Simulation summary

PET-OMat-S (machine-learned potential) gives Pd₃PtSi₄Zn₂ (C2) a mean atomic volume of 16.4 Å³ per atom.
vdW-DF2 gives CuRh (P4/mmm) a mean atomic volume of 14.7 Å³ per atom.
PBEsol gives B₆NbW₂ (R3̄m) a mean atomic volume of 8.8 Å³ per atom.
HSE12 gives InPdPtSc (F4̄3m) a mean atomic volume of 17.5 Å³ per atom.
BEEF-vdW gives ordered MgS₀.₂Se₀.₈ (I4/mmm) a mean atomic volume of 20.5 Å³ per atom.
PBEsol gives As₂Ca₂Sr (P3̄m1) a mean atomic volume of 29.7 Å³ per atom.
r2SCAN predicts that ordered Ga₀.₈Al₀.₂P₀.₂As₀.₈ (R3m) (-2.25% biaxial strain in the (0001) plane) has a mean atomic volume of 21.5 Å³ per atom.
B1WC gives AlBTe₄Zn (I4̄) a mean atomic volume of 27.4 Å³ per atom.
PBEsol predicts that CdCs₂F₆Na (Fm3̄m) (at 4 GPa) has a mean atomic volume of 16.2 Å³ per atom.
HSE06 predicts that BaN₂O₂Sr₄ (C2/m) has a mean atomic volume of 21.7 Å³ per atom.
r2SCAN gives CHfN₂Ta₂ (Immm) a mean atomic volume of 11.2 Å³ per atom.
HSE06 gives Hg3Zn5S5Se3 (P3m1) (+1.2% biaxial strain in the (0001) plane) a mean atomic volume of 23.7 Å³ per atom.
GFN1-xTB (tight binding) predicts that CSi₇ (Amm2) has a mean atomic volume of 19.1 Å³ per atom.
PET-OMat-S (machine-learned potential) predicts that ordered HfSb₀.₇₅As₀.₂₅Bi (I4mm) has a mean atomic volume of 25.9 Å³ per atom.
LDA gives N3SO2F (Cc) a mean atomic volume of 13.0 Å³ per atom.
vdW-DF3-opt1 predicts that Al₅Mn (P6̄2m) (+1% biaxial strain in the (0001) plane) has a mean atomic volume of 14.4 Å³ per atom.